Simulation summary

NbAs2(100) surface (space group C2/m), 8.2 Å thick layer
functional: DFT (LDA)
WF: 4.9 eV

Mn3S2Se (space group Immm), (010) surface, 9.8 Å film
functional: revPBE
WF: 3.9 eV

YPdGe(110) surface (space group F-43m), 4.5 Å thick layer
functional: DFT (r2SCAN)
WF: 3.2 eV

Zr3C2N(10-10) surface (space group P-31m), 14.6 Å thick layer
functional: DFT-PBEsol
WF: 3.3 eV

TiPtSi2(100) surface (space group Pmn2_1), 8.0 Å thick layer
functional: DFT (r2SCAN)
WF: 4.4 eV

Zr3CN2(10-10) surface (space group P-3m1), 8.5 Å thick layer
functional: DFT (LDA)
WF: 3.9 eV

CdO (space group Fm-3m), (001) surface, 12.0 Å film
functional: optB86b-vdW
WF: 5.2 eV

orthorhombic NiGe(100) surface (space group Pnma), 8.0 Å thick layer
functional: DFT-PBEsol
WF: 4.7 eV

RuPtGeSi(001) surface (space group P2_1), 9.9 Å thick layer
functional: DFT (r2SCAN)
WF: 4.5 eV

WMo2(110) surface (space group I4/mmm), 11.1 Å thick layer
functional: DFT-PBEsol
WF: 4.7 eV

Nb2C (space group Pnma), (100) surface, 16.3 Å film
functional: optB88-vdW
WF: 3.5 eV

PtPdSi2(010) surface (space group Pmc2_1), 18.0 Å thick layer
functional: WC
WF: 4.8 eV